Calculated properties

Calculations on RuO4 adsorbed on a full inhibitor layer of 3-hexyne (bound by hexyne → C6H9* + ½ H2; 2.8 per nm²) on clean TiN (100) facet (1.78 nm² periodic slab model) with r²SCAN+rVV10 (remark: its electronic state is in doubt) yield a shortest distance from the molecule's O to the surface's Ti of 1.76 Å, an elevation of the precursor's Ru above the highest non-hydrogen atom of the undisturbed layer of -1.5 Å and an adsorbate net charge from Bader analysis of -1.67 e.
Calculations on MoO2Br2 adsorbed on bare C54-TiSi$_{2}$(001) slab (1.57 nm² periodic slab model) with r²SCAN+rVV10 (remark: includes a rearrangement of the surface; the slab has a lower form) yield a shortest distance from the molecule's O to the surface's Ti of 1.84 Å, a shortest distance from the molecule's Mo to the surface's Si of 2.46 Å, a shortest distance from the molecule's Br to the surface's Ti of 2.77 Å, a max. Δd/d$_{0}$ of the molecule's Mo-O bonds on adsorption of 15 % and an adsorbate net charge from Bader analysis of -2.08 e.